Simulation summary

Nb2Sn [#139] | PBEsol+SOC | ρa(300 K): 25 μΩ cm | resistivity ρc at T = 300 K: 20 μΩ cm
Ag5Al2F12 [#12] | r²SCAN | specific heat at constant volume at 298 K: 0.493 J g⁻¹ K⁻¹
Sm2Ta2O7Cl2 [#12] | r²SCAN | upper limit of the phonon spectrum: 938 cm^-1 | ωLO,max at Γ: 916 cm^-1 | centroid of the phonon DOS: 317 cm^-1 | equivalent Debye temperature for the first phonon frequency moment: 607 K | largest gap in the vibrational density of states (VDOS): 0 cm^-1 | ZPVE: 58.9 meV atom⁻¹
LaCoRuO6 [P312] | r²SCAN+U | net magnetization: 0.22 μ_B/atom